First-principles data

| crystal | symmetry | functional | r2SCAN gap with SOC [eV] |
|---|---|---|---|
| BiCl$_6$NaRb$_2$ | P2$_1$/c, #14 | r2SCAN + SOC | 3.32 |